| Compound | Symmetry | System | Functional | Remark | Result |
|---|---|---|---|---|---|
| triclinic GaPSeS$_3$ | P1, No. 1 | sulfur vacancy, Wyckoff 1a (0.36, 0.86, 0.26), at the chemical potential limit that most favors the defect | r2SCAN with HSE06 band edges | further charges may be stable | defect formation energy of the +2 charge state for E$_F$ at the valence band edge 0.14 eV; defect formation energy of the +1 charge state for E$_F$ at the valence band edge 0.77 eV; defect formation energy of the 0 charge state for E$_F$ at the valence band edge 1.34 eV; defect formation energy of the -1 charge state for E$_F$ at the valence band edge 3.54 eV; defect formation energy of the -2 charge state for E$_F$ at the valence band edge 6.04 eV |
| β-ReCl$_4$ (010) | P2/c, No. 13 | terminated by 2 Cl over 2 Cl | r2SCAN+rVV10 | - | tensile surface stress τ averaged over in-plane directions 0.0 N/m |